Simulation summary

* Zr4Co7Ge6 (space group Im-3m): AM05 DOS near E_F (about ±0.4 eV) 0.570 states/eV per atom
* NbVC (space group Pnma): BLYP DOS near E_F (about ±0.4 eV) 0.626 states/eV per atom
* Mo3Cr2N5 (space group P-6m2): PBEsol DOS near E_F (about ±0.4 eV) 0.639 states/eV per atom
* Nb4InGaB2 (space group P-6m2), germanium-on-gallium substitution (Ge_Ga), 1 out of 4: HSE06 DOS near E_F (about ±0.4 eV) 0.269 states/eV per atom
* BaMg4GeSi2 (space group P4/mmm), neutral vacancy on the barium sublattice (V_Ba), 32-atom simulation cell: r2SCAN+D3(BJ)-ATM DOS near E_F (about ±0.4 eV) 0.216 states/eV per atom
* Sr4Bi2Sb (space group I-42d), silicon-on-antimony substitution (Si_Sb), 1 out of 4: PBEsol DOS near E_F (about ±0.4 eV) 0.730 states/eV per atom
* Nb2WCN2 (space group P-6m2), neutral vacancy on the carbon sublattice (V_C), 24-atom simulation cell: HSE06 DOS near E_F (about ±0.4 eV) 0.269 states/eV per atom
* Ti3InS6 (space group R-3): r²SCAN (remark: doubtful) DOS near E_F (about ±0.4 eV) 0.394 states/eV per atom
* YScZn6 (space group P4/mmm): r2SCAN+SOC DOS near E_F (about ±0.4 eV) 0.281 states/eV per atom
* WRh3 (space group P6_3/mmc), zinc-on-rhodium substitution (Zn_Rh), 1 out of 18: PBEsol DOS near E_F (about ±0.4 eV) 0.669 states/eV per atom
* TiRhCu (space group I4mm): r²SCAN DOS near E_F (about ±0.4 eV) 0.493 states/eV per atom
* Mg4Zr2Ag3AuGa4 (space group Pm): r²SCAN DOS near E_F (about ±0.4 eV) 0.409 states/eV per atom, mixing energy relative to Mg2ZrAu2Ga2 and Mg2ZrAg2Ga2 in the R-3m structure 1.654 meV per atom
* MgScCo4B4 (space group P4/mmm), silver-on-magnesium substitution (Ag_Mg), 1 out of 4: r2SCAN+rVV10 DOS near E_F (about ±0.4 eV) 0.346 states/eV per atom
* Sc6Ga2O (space group Fm-3m), neutral antisite scandium on the gallium sublattice (Sc_Ga), 36-atom simulation cell: vdW-DF3-opt2 DOS near E_F (about ±0.4 eV) 0.982 states/eV per atom
* LaScGa6 (space group P4/mmm), zinc-on-gallium substitution (Zn_Ga) (next to 8 Ga, 2 La and 2 Sc), 1 out of 24: PBEsol DOS near E_F (about ±0.4 eV) 0.448 states/eV per atom
* barium disilicide (BaSi2) (space group P6/mmm), potassium-on-barium substitution (K_Ba), 1 out of 12: r2SCAN+SOC DOS near E_F (about ±0.4 eV) 0.521 states/eV per atom
* PdAu3In2 (space group C2/m), silver-on-gold substitution (Ag_Au) (next to 8 Au, 3 In and 1 Pd), 1 out of 18: HSE06 DOS near E_F (about ±0.4 eV) 0.255 states/eV per atom
* dihafnium silicide (Hf2Si) (space group I4/mcm), tungsten-on-hafnium substitution (W_Hf), 1 out of 16: PBEsol DOS near E_F (about ±0.4 eV) 0.435 states/eV per atom
* CrIr2Zn (space group P4/mmm), neutral vacancy on the chromium sublattice (V_Cr), 32-atom simulation cell: HSE06 DOS near E_F (about ±0.4 eV) 0.500 states/eV per atom
* TiHfTaSe6 (space group P3m1), neutral hydrogen interstitial defect (H_i), 36-atom simulation cell: rev-vdW-DF2 DOS near E_F (about ±0.4 eV) 0.408 states/eV per atom
* Pt2Al (space group Fm-3m): SCAN+rVV10 DOS near E_F (about ±0.4 eV) 0.294 states/eV per atom
* Zr3Rh2PdAl3 (space group P-62m): MS-PBEl DOS near E_F (about ±0.4 eV) 0.499 states/eV per atom
* RuSn2 (space group I4/mcm), zinc-on-tin substitution (Zn_Sn), 1 out of 16: OFR2 DOS near E_F (about ±0.4 eV) 0.650 states/eV per atom
* La6BiSe5 (space group C2/m): HSE12s DOS near E_F (about ±0.4 eV) 0.440 states/eV per atom
* Y4SiGeS2 (space group I-4m2), phosphorus-on-germanium substitution (P_Ge), 1 out of 4: r²SCAN DOS near E_F (about ±0.4 eV) 0.157 states/eV per atom
* V2W3CN4 (space group P3m1): BEEF-vdW DOS near E_F (about ±0.4 eV) 0.398 states/eV per atom
* TaWSe3Te (space group P3m1), neutral antisite tellurium on the tungsten sublattice (Te_W) (next to 6 Se), 36-atom simulation cell: rVV10 (remark: doubtful: the cells may differ in a second way, such as a distortion that only some of them made, so their differences needn't come from the stated change) DOS near E_F (about ±0.4 eV) 0.471 states/eV per atom
* LaIn3Bi2 (space group C2/c): PBEsol DOS near E_F (about ±0.4 eV) 0.575 states/eV per atom
* Ta2W3TiC6 (space group P4mm), Si substituting for C (next to 4 Ta and 2 W), 1 in 24: BEEF-vdW DOS near E_F (about ±0.4 eV) 0.389 states/eV per atom
* Ti2CN (space group P-1), neutral antisite nitrogen on the carbon sublattice (N_C) (site 1 of 2), 24-atom simulation cell: BEEF-vdW DOS near E_F (about ±0.4 eV) 0.351 states/eV per atom
* EuBi2O4Cl (space group P4/mmm): LDA+U+SOC DOS near E_F (about ±0.4 eV) 0.004 states/eV per atom, largest atomic spin magnetic moment 5.889 μ_B, max. abs. orbital moment on a single atom 1.619 μ_B
* NiSiP2 (space group P-4m2): LDA DOS near E_F (about ±0.4 eV) 0.412 states/eV per atom